First-principles data

With r2SCAN meta-GGA, we obtain for Cs2Sn2Se2S3 in P-43m a r2SCAN electronic dielectric constant of 3.43.

With r2SCAN meta-GGA, we obtain for Sn2Pd6Ge in P-62m, No. 189 (no spin) a G of 41 GPa and an E of 112 GPa.

Calculations on Ti2Ta3Ru5 in R-3m with DFT (PBE) yield a G of 38.6 GPa and an E of 110 GPa.

Calculations on VLi2Br4 in Cmmm, No. 65 with r2SCAN+U yield a ΔEf of -1.51 eV/atom.

With a study of an altermagnet's splitting in HSE06 (with r2SCAN+U+rVV10's k-mesh correction), we obtain for KCrBr3 in Cc an average altermagnetic spin splitting (HSE06) of 0.065 eV.

Calculations on UCsS3 in P63/mmc, No. 194 with r2SCAN+rVV10 yield a largest atomic magnetic moment of 1.16 μ_B, a μ0M of 0.00 T and an energy change from FM to the most stable non-FM ordering of -4.4 meV per magnetic atom.

Calculations on ordered Hf0.5Zr0.5Fe2 in F-43m, No. 216 with DFT (PBE) yield a V/N of 14.3 A^3/atom.

With DFT (PBE), we obtain for NiTeSe in P3m1 a volumetric mass density of 7.09 g/cm³, a decomposition energy (negative if stable) of 0 meV per atom, a cohesive energy of 3.51 eV/atom and a N(EF) of 0.45 per eV per atom. When NiTeSe (kitkaite, P-3m1) is measured, the density is 7.22 g/cm³ (calculated from X-ray cell).

Calculations on VCr2O5 in P-1, No. 2 with PBE+U yield a largest atomic magnetic moment of 2.49 μ_B, a μ0M of 0.99 T and an energy change from FM to the most stable non-FM ordering of 15 meV per magnetic atom.

With r2SCAN+U, we obtain for TcCrMnO6 in P42nm, No. 102 a calculated E_gap of 0.54 eV.

Calculations on Ni5Si2B in I4/mcm, No. 140 with r2SCAN meta-GGA yield a calculated E_gap of 0.00 eV.

With HSE06 hybrid DFT, we obtain for BaLiSb in P63/mmc, No. 194 a calculated minimum direct band gap of 1.45 eV.

Calculations on AuNa2H3 in I-4m2, No. 119 with r2SCAN meta-GGA yield a volumetric mass density of 4.81 g/cm³ and a cohesive energy of 2.32 eV/atom.

With r2SCAN meta-GGA, we obtain for Ni6TiSi in P4/mmm, No. 123 a V/N of 10.9 A^3/atom.

With r2SCAN meta-GGA, we obtain for MnCoK2Se4 in C222, No. 21 a volumetric mass density of 4.08 g/cm³, a cohesive energy of 3.31 eV/atom and a N(EF) of 0.27 per eV per atom.

With HSE06 hybrid DFT, we obtain for gamma-PdCl2 a calculated minimum direct band gap of 2.46 eV.

Calculations on FeKSe2 in I-42d, No. 122 with r2SCAN+rVV10 yield a ΔEf of -0.83 eV/atom.

Calculations on SbN in Pnma, No. 62 with r2SCAN+rVV10 yield a V/N of 18.9 A^3/atom.

Calculations on BaPtC4N4 in Immm, No. 71 with HSE06 hybrid DFT yield a calculated minimum direct band gap of 4.63 eV.

With r2SCAN meta-GGA, we obtain for Ga3Au12Ba2Na2 in C2/m, No. 12 a volumetric mass density of 12.41 g/cm³, a cohesive energy of 3.34 eV/atom and a N(EF) of 0.35 per eV per atom.

Calculations on Co5Li4O9 in C2/m, No. 12 with r2SCAN+U yield a V/N of 8.3 A^3/atom.

Calculations on Mn3As in Pm-3n, No. 223 with r2SCAN meta-GGA yield a net magnetization of 0.85 Bohr magnetons per atom.

Calculations on Al8Mn4Sr in I4/mmm, No. 139 with r2SCAN meta-GGA yield a volumetric mass density of 4.04 g/cm³, a decomposition energy (negative if stable) of 40 meV per atom, a cohesive energy of 3.60 eV/atom and a N(EF) of 0.46 per eV per atom.

Calculations on ordered Zr2.5Ti0.5O in C2, No. 5 with r2SCAN meta-GGA yield a net magnetization of 0.00 Bohr magnetons per atom.